First-principles data

Crystal & Space group & Case & Method & Remark & Result \\
\hline
Bi3RuSc2O9 & P-3m1 & on the lattice of Bi3RuFe2O9 & GAM & - & net moment 0.08 μB per atom \\
trigonal ZrTi$_2$Pt$_3$Si$_3$ & P3m1 & +2% biaxial strain in the (0001) plane, other dimensions held & PET-OMat-S+D3(BJ) (machine-learned potential) & - & energy relative to the unstrained cell 16.47 meV/atom; mean in-plane stress, positive in tension 7.263 GPa \\
orthorhombic V$_3$B$_4$ & Immm & +3% uniaxial strain along [001], other dimensions held & optB88-vdW & - & density of states within about 0.2 eV of the Fermi level 0.441 states/eV per atom \\
MnAg3 & P4/mmm & - & GGA-PBEsol & - & energy of formation 0.21 eV per atom \\
SrCaNI & R3m & - & HSE & - & calculated band gap 3.13 eV \\
monoclinic PtNb$_2$S$_4$Se$_2$ & C2/m & - & rev-vdW-DF2 & - & calculated band gap 0.00 eV \\
La3AuN3 & P4/mmm & +2.25% uniaxial strain along [100] & GGA-PBEsol & - & volume 18.1 Å³ per atom \\
orthorhombic NiSiS & Pca2$_1$ & - & MACE-MPA-0 (machine-learned potential) & - & energy of formation -0.33 eV per atom \\
trigonal Hf$_2$Ni$_4$ZnAl & P$\bar{3}$m1 & - & r²SCAN & - & volume 14.1 Å³ per atom \\
orthorhombic CaMgW$_4$O$_{10}$ & Amm2 & on the lattice of CaMgV4O10 & GGA-PBEsol & - & calculated band gap 0.00 eV \\
cubic V$_6$PdGa & Pm$\bar{3}$ & - & GGA-PBEsol & - & density of states within about 0.2 eV of the Fermi level 1.696 states/eV per atom; spin polarisation near the Fermi level 5.37 %; largest spin moment on one atom 0.075 μB \\
tetragonal CrCo$_8$ & I4/mmm & - & GAM & - & energy of formation 0.12 eV per atom \\
monoclinic Mg$_5$B$_3$O$_9$F & Cm & - & GGA-PBEsol & - & volume 9.7 Å³ per atom \\
Cd2SnSSe2 & P-3m1 & - & GGA-PBEsol & - & density of states within about 0.2 eV of the Fermi level 0.116 states/eV per atom \\
CaMnAlIn2 & P4/mmm & on the lattice of BaMnAlIn2 & GGA-PBEsol & doubtful: the run may have ended in a false, metastable or unconverged electronic or spin state & spin polarisation near the Fermi level 19.07 % \\
rhombohedral Hf$_2$Re$_3$Fe & R$\bar{3}$m & - & GGA-PBEsol & - & net moment 0.38 μB per atom \\
triclinic C$_{17}$H$_{10}$FN$_3$O$_2$ & P$\bar{1}$ & at 1.5 GPa & PET-OMat-S+D3(BJ) (machine-learned potential) & without LO-TO splitting & top optical phonon 3252 cm⁻¹ \\
cubic MgLa$_3$Ru & Pm$\bar{3}$m & on the lattice of MgLa3Fe & HSE & - & density of states within about 0.2 eV of the Fermi level 0.648 states/eV per atom \\
hexagonal ScPd$_2$Al$_3$ & P6/mmm & - & HSE & - & volume 16.6 Å³ per atom \\
tetragonal Rb$_2$MgBr$_2$Cl$_2$ & I4/mmm & - & PET-MAD-S 1.6 (machine-learned potential) & - & shear modulus (Hill average) 11.35 GPa; Young's modulus (Hill average) 28.93 GPa; elastic constant C11 43.49 GPa; elastic constant C12 13.58 GPa; elastic constant C13 10.35 GPa; elastic constant C33 37.39 GPa \\
tetragonal InB$_3$P$_4$ & P$\bar{4}$m2 & - & GGA-PBEsol & - & energy of formation -0.12 eV per atom \\
tetragonal MnRu$_2$Al$_3$ & P4/mmm & on the lattice of MnFe2Al3 & r²SCAN & - & calculated band gap 0.00 eV \\
tetragonal CrRhPtPd & P4mm & +3% biaxial strain in the (100) plane, other dimensions held & HSE & - & density of states within about 0.4 eV of the Fermi level 0.563 states/eV per atom; largest spin moment on one atom 3.344 μB \\
trigonal Nb$_3$TiSi$_2$Sn$_2$ & P3m1 & - & GGA-PBEsol & - & energy of formation -0.31 eV per atom \\